Compound, Space group, Case, Method, Remark, Result
WVS2Se2, P3m1, -, LDA, -, electronic density of states near the Fermi level (within about 0.2 eV) 0.496 states/eV per atom; spin polarisation near the Fermi level -13.90 %; highest spin moment of any atom 0.342 Bohr magnetons
Nb2PtNiSi2, R-3m, in the Nb2CoNiSi2 lattice, TPSS, -, electronic density of states near the Fermi level (within about 0.2 eV) 0.681 states/eV per atom
D023 zirconium trialuminide, I4/mmm, at a pressure of 5 GPa, PBEsol, -, electronic density of states near the Fermi level (within about 0.2 eV) 0.263 states/eV per atom
HfZr3C4, Pm-3m, +1% uniaxial deformation along [111], PBEsol, -, electronic density of states near the Fermi level (within about 0.2 eV) 0.133 states/eV per atom; E(ε) − E(0) 1.406 meV atom⁻¹; uniaxial stress (tension positive) 3.951 GPa
NiAs-type titanium monoantimonide, -, -, AM05, -, electronic density of states near the Fermi level (within about 0.2 eV) 0.893 states/eV per atom; mean Fermi velocity ⟨vF⟩ 2.550 10⁵ m/s
L11 NiCu, R-3m, -, PBE, doubtful, electronic density of states near the Fermi level (within about 0.2 eV) 0.840 states/eV per atom
Mg6PdSb, Amm2, -, PBEsol, -, electronic density of states near the Fermi level (within about 0.2 eV) 0.417 states/eV per atom
Zn2CdPb, F-43m, -, PBEsol, doubtful, electronic density of states near the Fermi level (within about 0.2 eV) 0.355 states/eV per atom